Simulation summary

Task: estimate the MACE-MPA-0 (machine-learned potential) result for In2Ga3BN6 in P-6, No. 174 (remark: doubtful: it includes the strain energy of another functional's geometry).
Answer: formation energy referenced to the P63/mcm phases of InB2N3 and InGa2N3 78.98 meV per atom